First-principles data

Crystal & Case & Method & Remark & Core-level N 1s binding-energy shift (relative to N bonded to N and O in gaseous N2O) [eV] & Final-state (screening) part of the N 1s shift (relative to N bonded to N and O in gaseous N2O) [eV] \\
\hline
CH3-functionalized α-cristobalite SiO2(101) with 4.9 Si–CH3 sites/nm² & N atom (in N2O; bonded to N and O) of reacted N2O (turned into CH3N2O (with CH3 from the slab, on Si)), adsorbed at a surface density of 0.61 × 10¹⁴ per cm² & r²SCAN ΔSCF on r²SCAN+rVV10 geometries & not checked against measurements; other products may be lower; less sure, as electrons probably drifted into a level that the hole pulls down & -5.51 & -2.39 \\